First-principles data

VNi5 (P-1) by DFT (r2SCAN) -> unit-cell parameter a 3.455 Å, unit-cell parameter b 4.307 Å, lattice parameter c 4.980 Å, ρ 8.912 g/cm^3, average nearest-neighbor distance ⟨d_NN⟩ 2.445 Å, average distance between V and its 12 nearest neighbours 2.471 Å
AlNbO4 (aluminum niobate) (Cmmm) by HSE06+BSE -> binding energy E_b of the lowest-energy direct exciton 0.546 eV
GeSi2 (Imma), (001)-plane biaxial strain: -1% by DFT (r2SCAN) -> cell volume per atom 20.6 Å^3/atom
Sc2As2STe5 (R3m) by BEEF-vdW -> cell volume per atom 28.9 Å^3/atom